r2SCAN+rVV10 run on hydroxylated bixbyite In₂O₃(111) substrate with 3.4 × 10¹⁴ bridging OH groups/cm², Ti atom (in C6H18N3Ti; bonded to 3 N, and to O of the surface) of the adsorbed product of the step O-H* + Ti(NMe2)4 → O-Ti(NMe2)3* + HNMe2, adsorption density 0.56 nm⁻² (remark: the product may have lower forms) finished: shortest bond length Ti-N = 1.90 Å, longest bond length Ti-N = 2.02 Å, bond length Ti-O (to the surface) = 1.71 Å, height above the adsorbate-free surface's top heavy atom = 1.6 Å
r2SCAN+rVV10 run on clean TiN(100) slab, surface Ti atom (bonded to 5 N, and to Cl of the adsorbate; 0.1 Å below the adsorbate-free surface's top heavy atom; one of 2 alike) beside reacted SiMe2Cl2 (split into C2H6ClSi (on Ti) and Cl (on Ti)), adsorption density 0.86 nm⁻² (remark: other products may be lower) finished: shortest bond length Ti-N = 2.08 Å, longest bond length Ti-N = 2.13 Å, bond length Ti-Cl (to the adsorbate) = 2.59 Å